Calculated properties

TaMn₂Fe₆ (10-11) (space group R-3, no. 148)
functional: DFT-r2SCAN
surface energy σ: 2.23 J m⁻²

Zr₄V₃CrAs₄ (space group Pm, no. 6)
functional: DFT-PBEsol
remark: the magnetic order is undecided
maximum on-site magnetic moment: 0.88 Bohr magnetons
saturation magnetization: 0.04 T
abs((N_↑ − N_↓)/(N_↑ + N_↓)) at E_F: 12 %
energy of the lowest non-ferromagnetic order relative to the ferromagnetic state: 3 meV per magnetic atom

MoGa₂Si (space group P4/nmm, no. 129)
functional: DFT-r2SCAN
V/N: 17.4 Å^3/atom

AgCdTeI (11-21) (space group P3m1, no. 156)
functional: r2SCAN+rVV10
surface energy σ: 0.35 J m⁻²

Ti₂Co₃CuGa₂ (space group P4₂/mcm, no. 132), temperature: 300
functional: Boltzmann equation in PET-OMat, on a structure that the potential relaxed and DFT didn't
remark: without scattering by electrons or spins; metallic, and in good metals electrons carry most of the heat; the lattice part leaves out scattering by electrons, so may be too high
b-axis lattice thermal conductivity at 300 K (machine-learned interatomic potential, phonon BTE): 9.64 W/(m K)
c-axis phonon thermal conductivity κ_ph at T = 300 K (Boltzmann transport equation, MLFF): 11.25 W/(m K)

EuTiCr₃As₅ (space group Cm, no. 8)
functional: DFT-r2SCAN
crystallographic density D_x: 6.41 g cm⁻³
decomposition energy (negative if stable): 130 meV/atom
cohesive energy of the solid: 3.77 eV/atom
density of states at the Fermi level: 0.37 per eV per atom

SrZn₂AsP (space group I4mm, no. 107)
functional: DFT-r2SCAN
computed energy gap: 0.47 eV

YCr2ZrO6 (space group P21)
functional: DFT-r2SCAN
shear modulus μ: 97 GPa
E-modulus: 251 GPa